DFT results

BeNiF6 in P-1
functional: r2SCAN meta-GGA
density: 3.45 g/cm³
energy above competing phases: 20 meV/atom
cohesive energy: 3.99 eV/atom

cadmium thiogallate (CdGa2S4)
functional: r2SCAN meta-GGA
density: 3.95 g/cm³
energy above competing phases: -30 meV/atom
cohesive energy: 3.50 eV/atom
measured: density 4.03 g/cm³ (defect chalcopyrite)

Sc2OsTl in Fm-3m
functional: r2SCAN+rVV10
density: 10.64 g/cm³
energy above competing phases: 86 meV/atom
cohesive energy: 5.16 eV/atom
states at Fermi level: 0.51 per eV per atom

NdOCl in P4/nmm
functional: r2SCAN meta-GGA
density: 5.82 g/cm³
energy above competing phases: -192 meV/atom

ZrBH in R-3m
functional: DFT (PBEsol)
density: 6.02 g/cm³
states at Fermi level: 0.12 per eV per atom

Li5Pt2 in Cmmm
functional: DFT (PBE)
density: 7.04 g/cm³
energy above competing phases: 34 meV/atom
cohesive energy: 3.18 eV/atom
states at Fermi level: 0.29 per eV per atom

NbSiAs2Te in P3m1
functional: r2SCAN+rVV10
density: 5.60 g/cm³
energy above competing phases: 96 meV/atom
cohesive energy: 4.36 eV/atom
states at Fermi level: 0.23 per eV per atom

ThCr2Si2-type BaCu2S2
functional: r2SCAN meta-GGA
density: 5.71 g/cm³
energy above competing phases: 12 meV/atom
cohesive energy: 4.26 eV/atom

Y3PdAg2In3 in P-6
functional: r2SCAN meta-GGA
density: 7.60 g/cm³
energy above competing phases: -11 meV/atom
cohesive energy: 3.93 eV/atom
states at Fermi level: 0.42 per eV per atom

BiCuTeSe in P63mc
functional: r2SCAN+rVV10
density: 7.57 g/cm³
energy above competing phases: 60 meV/atom
cohesive energy: 3.18 eV/atom

Ba2BiTaO6 in R-3
functional: r2SCAN meta-GGA
density: 8.00 g/cm³
energy above competing phases: 8 meV/atom
cohesive energy: 5.88 eV/atom

Sr2Be2TiO6 in R-3m
functional: r2SCAN meta-GGA
density: 4.44 g/cm³
energy above competing phases: 96 meV/atom
cohesive energy: 6.11 eV/atom

PdBe3Al2 in R-3m
functional: r2SCAN meta-GGA
density: 4.50 g/cm³
energy above competing phases: 68 meV/atom
cohesive energy: 4.08 eV/atom
states at Fermi level: 0.25 per eV per atom

CsSb4O6I in P6/mmm
functional: optB86b-vdW
density: 4.96 g/cm³

SrCdGeS4 in Ama2
functional: r2SCAN meta-GGA
density: 3.83 g/cm³
energy above competing phases: -30 meV/atom
cohesive energy: 3.82 eV/atom
measured: density 3.908 g/cm³ (orthorhombic, X-ray density)

TbNiBC in P4/nmm
functional: r2SCAN meta-GGA
density: 8.23 g/cm³
energy above competing phases: -27 meV/atom
states at Fermi level: 0.17 per eV per atom